Task: estimate the DFT (PBEsol) result for Y2BiO2 in I4/mmm (-0.75% biaxial strain in the (001) plane).
Answer: E_strain 1.334 meV atom⁻¹ and direction-averaged in-plane stress σ_ip (positive for tension) -1.476 GPa

Q: What does rSCAN give for zinc-blende InP in F-43m (+2.4% uniaxial strain along [001])?
A: The lowest optical phonon frequency at Γ (imaginary shown as negative) is 292.7 1/cm.

Task: estimate the PBE+D3(BJ) result for NiBrI in R3m, No. 160 ((0001)-plane biaxial strain: +1.5%).
Answer: lattice parameter a 3.840 Å, c lattice constant 18.11 Å, calculated density 5.720 g/cm³, mean NN distance 2.627 Å, shortest I nearest-neighbour distance 2.678 Å and first-shell I bond distance (max.) 2.678 Å

Q: What does DFT (r2SCAN) give for Ta3WSi2 in C2?
A: The theoretical energy gap is 0.0 eV.

Q: What does DFT (PBE) give for BaCaZr₂O₆ in P4/mmm, No. 123 (at 6 GPa)?
A: The change in cell volume is -3.593 %.

Q: What does PBE+U give for MnNiPt2O6 in Pbam?
A: The lattice parameter a is 7.030 Å, the unit-cell edge length b is 9.974 Å and the c lattice constant is 3.228 Å.

Q: What does DFT (PBEsol) give for KCo₂Mg₉ in P6/mmm, No. 191 (at the lattice parameters of KCo₂In₉)?
A: The density of states within about 0.4 eV of the Fermi energy is 0.681 states/eV per atom.

Task: estimate the DFT (PBEsol) result for FePt₂Ni₅ in P4/mmm, No. 123.
Answer: density of states within about 0.2 eV of the Fermi energy 1.274 states/eV per atom, DOS spin polarization near E_F -56.12 % and maximum local spin moment 2.890 μ_B

Q: What does DFT (PBE) give for AgAl₃ in Cmmm, No. 65 (remark: doubtful)?
A: The Fermi-surface average of v_F is 10.81 10⁵ m/s.

Q: What does PET-OMat-S (machine-learned potential) give for Ga₈P₅As₂Sb in R3m, No. 160?
A: The bulk elastic modulus is 64 GPa.

Q: What does DFT (PBE) give for SrCaZrPtO₆ in Pmmm, No. 47?
A: The theoretical energy gap is 0.0 eV.

Q: What does DFT (PBEsol) give for hexagonal WC in P6̄m2, No. 187 (+1.2% [11̄00]/[112̄0] shear strain)?
A: The density of states within about 0.2 eV of the Fermi energy is 0.146 states/eV per atom, the E_strain is 1.044 meV atom⁻¹ and the shear component of the stress tensor is 2.743 GPa.